When a substitutional carbon impurity at the selenium site in ZnSe (zinc selenide) (charge -2) is calculated with HSE06 hybrid DFT, the diagonal element of the isotropic on-site force-constant matrix of C is 16.4 eV/Å².